CH3N(C)CH2CH(CH2)O adsorbate on Ni(111) by rev-vdW-DF2 => shortest C–Ni bond length between adsorbate and surface 1.84 Å, shortest O–Ni bond length between adsorbate and surface 1.92 Å, largest C-N bond length inside the adsorbate 1.47 Å, length of the longest C-C bond within the adsorbed species 1.53 Å, length of the C–O bond in the adsorbed state 1.45 Å
CH3NC(CH3)NCH2 adsorbed on Ni-terminated δ-Ni2Si(100) (axes b < a < c) by rev-vdW-DF2 => shortest C–Ni bond length between adsorbate and surface 1.99 Å, shortest N–Si bond length between adsorbate and surface 1.79 Å, shortest N–Ni bond length between adsorbate and surface 1.91 Å, largest C-N bond length inside the adsorbate 1.46 Å, C-C bond length of the adsorbed species 1.50 Å